Calculated properties

Within rVV10, orthorhombic nitrogen oxychloride (NOCl) (No. 62) is found to have a volume of 18 Å³/atom. Sb4TeSe3Br4 (P3m1) was studied in r²SCAN+D4, where its hole mass (harmonic mean over directions) equals 0.831 m_e. Within GGA-PBEsol, orthorhombic NiSi$_{3}$TiZr (No. 38) is found to have a density of states within about 0.2 eV of the Fermi level of 0.571 states/eV per atom. C14H12N2O4 (P-1) (at 1.5 GPa) was studied in rVV10 (remark: doubtful: two programs disagree under rVV10), where its hole mass (harmonic mean over directions) equals 3.544 m_e.